Calculated properties

We ran PBEsol on F diffusion along the Σ17 (530)[001] symmetric tilt grain boundary in bcc Mo (remark: the same calculation in r2SCAN missed its lab check) and found that its diffusion barrier of interstitial F along [001] is 0.78 eV and its diffusion barrier of interstitial F along [3-50] is 1.48 eV.